Simulation summary

gas-phase reaction TiPhCl3 → TiCl3 + Ph by CCSD(T)//PBE0-D3(BJ) (remark: not checked against measurements) → bond dissociation enthalpy at 298 K 270.0 kJ/mol
gas-phase reaction SiF3(NHEt) → SiF3 + NHEt by ωB97M(2)//PBE0-D3(BJ) (remark: not checked against measurements) → bond dissociation enthalpy at 298 K 471.4 kJ/mol
gas-phase reaction Ni(CO)3(PEt3) → Ni(CO)2(PEt3) + CO by PBE0-D3(BJ) (remark: this method missed its lab check) → bond dissociation enthalpy at 298 K 131.8 kJ/mol, reaction entropy at 298 K and 1 bar 176 J/(mol K)
the gas-phase reaction Zr(CH2tBu)Cl3 → ZrCl3 + CH2tBu by r2SCAN-D4//PBE0-D3(BJ) (remark: not checked against measurements) → bond dissociation enthalpy at 298 K 264.8 kJ/mol
gas-phase reaction InMe2(acac) → InMe2 + acac, acac: acetylacetonato by r2SCAN-D4//PBE0-D3(BJ) (remark: not checked against measurements) → bond dissociation enthalpy at 298 K 388.8 kJ/mol
gas-phase reaction TaCl4(OEt) → TaCl3(OEt) + Cl by CCSD(T)//PBE0-D3(BJ) → bond dissociation enthalpy at 298 K 376.7 kJ/mol
gas-phase reaction NbF4(OH) → NbF4 + OH by PBE0-D3(BJ) (remark: not checked against measurements) → bond dissociation enthalpy at 298 K 407.9 kJ/mol, reaction entropy at 298 K and 1 bar 153 J/(mol K)
the gas-phase reaction Mo(OEt)5 → Mo(OEt)4 + OEt by ωB97M-V//PBE0-D3(BJ) (remark: not checked against measurements) → bond dissociation enthalpy at 298 K 290.6 kJ/mol, Gibbs energy of reaction at 298 K and 1 bar 227 kJ/mol, Gibbs energy of reaction at 500 K and 1 bar 183 kJ/mol, Gibbs energy of reaction at 700 K and 1 bar 139 kJ/mol